{"compound": "wurtzite zinc monoxide", "system": "Pt_Zn, charge -1, 1 unpaired electron, Pt relaxed off the site, no free-carrier scattering, 1e20 defects/cm³, averaged over directions", "method": "r2SCAN + T-matrix and Boltzmann transport", "remark": "this method missed its lab check on dopants that give free carriers; the defect's scattering is probably a little low; leaves out scattering by the defect's spin or reorientation", "lattice thermal conductivity at 200 K [W/(m K)]": 25.8, "lattice thermal conductivity at 400 K [W/(m K)]": 16.3, "lattice thermal conductivity at 600 K [W/(m K)]": 11.8}
{"compound": "In-Zn-O in the amorphous phase (In:Zn at. ratio 1:3)", "system": "Zn atom (bonded to 4 O; 2.38 Å from the defect) at interstitial H (charge +1; as a hydroxyl; nearest metals Zn at 2.4 Å, Zn at 2.5 Å, Zn at 2.7 Å, In at 2.8 Å and Zn at 3.0 Å)", "method": "LAK on r2SCAN geometries", "remark": "such values missed their lab check; a learned potential made the glass", "quadrupole coupling C_Q of ⁶⁷Zn [MHz]": 12.1}
{"compound": "amorphous Ga-Zn oxide (Ga:Zn = 1:1)", "system": "O atom (bonded to 2 Ga and 2 Zn; to 2 Ga and 1 Zn without the defect; 2.44 Å from the defect) at an O vacancy holding two H (charge +2; as one H on metal and a hydroxyl; the missing O was bonded to 2 Ga and 1 Zn; nearest metals Ga at 1.7 Å, Ga at 1.9 Å, Zn at 2.3 Å, Zn at 2.7 Å and Ga at 3.4 Å)", "method": "HSE06 on r2SCAN geometries", "remark": "such values missed their lab check; a learned potential made the glass", "quadrupole coupling C_Q of ¹⁷O [MHz]": -2.65}
{"compound": "reaction of adsorbed Al(CH3)3I with adsorbed ZrI3 to adsorbed Al(CH3)2I and adsorbed Zr(CH3)I3 on Al-terminated D0₂₃-ZrAl3(110)", "method": "r2SCAN+rVV10//rev-vdW-DF2", "remark": "this method puts whole depositions too far uphill; an adsorbate has partly split", "reaction energy (each species adsorbed separately) [eV]": -0.90}